- Sr$_{3}$SSe$_{2}$ (P$\bar{3}$m1): r2SCAN meta-GGA volumetric mass density 4.204 g cm⁻³, mean NN distance 3.090 Å, lattice parameter a 4.384 Å, lattice parameter c 10.75 Å, average distance from the Sr site to its 6 nearest neighbors 3.101 Å
- ScHgOSe (C2/m): DFT (PBEsol) volumetric mass density 7.644 g cm⁻³, mean NN distance 2.296 Å, lattice parameter a 5.201 Å, b 5.121 Å, lattice parameter c 11.35 Å, β (conventional cell) 101.9 degrees